Computed values

| Formula | Symmetry | System | Theory | Remark | Cell spin magnetic moment [μ_B] | Largest local magnetic moment (spin contribution) [μ_B] |
|---|---|---|---|---|---|---|
| BaP3 (barium phosphide) | C2/m, no. 12 | Sn_P defect (3-fold site), 1 out of 24 | r2SCAN meta-GGA | doubtful: the moment doesn't fit the electron count, so bands are partly filled on this k-mesh | 0.832 | 0.069 |
| TiSi3O8 | Pmmm | neutral Si vacancy (site 1 of 3), 36-atom cell | TPSS | doubtful: the moment doesn't fit the electron count, so bands are partly filled on this k-mesh | 3.708 | 0.427 |
| CoCrO4 | C2/c | Nb substituting for Cr, 1 in 6 | optPBE-vdW | - | 17 | 2.499 |
| Li2ScRhO4 | P2/m | Co substituting for Li (site 2 of 2), 1 in 8 | r2SCAN meta-GGA | - | 0.005 | 0.597 |